First-principles data

SCAN gives Au4Al5Ga3 (P-42m) (P-42m order with 58% unlike pairs) (remark: doubtful: it includes the strain energy of another functional's geometry) a ΔE relative to the P-43m configuration of 5.288 meV atom⁻¹.
PBEsol predicts that Ag3NbSe4 (P-42m) has a ΔE relative to the P-43m configuration of 92.02 meV atom⁻¹.
HSE06 predicts that Sn₃SiC₄ (Amm2, No. 38) (Ima2 order) (remark: doubtful: it includes the strain energy of another functional's geometry) has a ΔE relative to the P-43m configuration of 34.19 meV atom⁻¹.
PBE gives InAl₃P₄ (P-43m, No. 215) (P-42m order) a ΔE relative to the P-43m configuration of -0.001 meV atom⁻¹.
GFN1-xTB (tight binding) predicts that GaB₃P₄ (Amm2, No. 38) (Imm2 order) has a ΔE relative to the P-43m configuration of 21.82 meV atom⁻¹.